1. InGaZnO4 (amorphous, low density, 5.53 g/cm³), Zn atom (bonded to 4 O; 2.50 Å from the defect) at interstitial H (charge -1; as a hydroxyl; nearest metals Zn at 2.4 Å, Zn at 2.5 Å, Zn at 2.6 Å, In at 3.3 Å and Ga at 3.4 Å): r²SCAN (remark: not checked against measurements; a learned potential made the glass; it may ionize in a larger cell; metals trap two of the electrons, and in HSE06 such forms are almost never as stable as charge +1; includes a lasting rearrangement of the glass; without the cell's charged background, about 0.2 eV higher per unit of positive charge; with the core hole its sign may differ) initial-state Zn 1s binding-energy shift (relative to its element's mean in the defect-free film) -0.23 eV, initial-state Zn 1s binding-energy shift (relative to the same atom without the defect) -0.30 eV